{"compound": "Au₂Nb₂V", "space_group": "#139", "system": "neutral point defect Nb_{Au}, 25-atom cell, from the pure elements", "method": "r2SCAN+SOC", "remark": "doubtful: it includes the strain energy of another functional's geometry", "energy of formation [eV]": 1.0}
{"compound": "Co₃Ge₂Ru₃Si₄", "space_group": "#38", "system": "neutral point defect V_{Ru} (next to 2 Co, 4 Ge, 4 Ru and 4 Si), 36-atom cell, from the pure elements", "method": "PET-OMat-S (machine-learned potential)", "energy of formation [eV]": 0.9}
{"compound": "Cu₃Ni₄Pd", "space_group": "#13", "system": "point defect In_{Pd}, 1 in 4", "method": "PBEsol", "remark": "doubtful: the average over energy may be far from the value at the Fermi level itself, and can even change the other way", "spin polarisation near the Fermi level [%]": -32.48}
{"compound": "AlPd₂SbTi₂", "space_group": "#122", "system": "(110) surface, 4.3 Å film", "method": "r2SCAN", "average nearest-neighbor distance ⟨d_NN⟩ [Å]": 2.517, "distance between the top and bottom atomic planes of the slab [Å]": 2.747, "minimum distance between any two atoms [Å]": 2.444}
{"compound": "BaGeAs2", "space_group": "I-42d", "system": "(110) surface, 15.8 Å film", "method": "N12-SX", "theoretical band gap [eV]": 1.1}
{"compound": "Ta₅W₃", "space_group": "#229", "method": "rev-vdW-DF2", "remark": "doubtful: it includes the strain energy of another functional's geometry", "mixing enthalpy (reference states: W and Ta, both in space group Im-3m) [meV/atom]": -69.20}
{"compound": "LaRuSi₂", "space_group": "#11", "system": "(010) surface, 4.1 Å film", "method": "PBEsol", "electron work function [eV]": 3.5}
{"compound": "FeIr5", "space_group": "Cm", "system": "(010) surface, 5.4 Å film", "method": "HSE06", "theoretical band gap [eV]": 0.0}
{"compound": "Bi₂GeSnTe₅", "space_group": "#160", "system": "neutral point defect V_{Ge}, 36-atom cell, from the pure elements", "method": "MACE-MPA-0 (machine-learned potential)", "remark": "doubtful: it includes the strain energy of another functional's geometry", "energy of formation [eV]": 0.9}
{"compound": "Ni₃Se₄V", "space_group": "#215", "system": "point defect Pt_{Ni}, 1 in 12", "method": "PBEsol+DMFT", "largest long-lived d-shell local moment in the paramagnetic state [Bohr magnetons]": 0.251, "maximum short-time (τ = 0) d-shell moment [Bohr magnetons]": 1.836}
{"compound": "MoNb₂TaW₄", "space_group": "#47", "system": "point defect Ti_{Nb}, 1 in 8", "method": "r2SCAN", "substitution energy [eV]": 0.1}
{"compound": "PtRhW", "space_group": "#107", "system": "(110) surface, 3.9 Å film", "method": "LDA", "theoretical band gap [eV]": 0.0}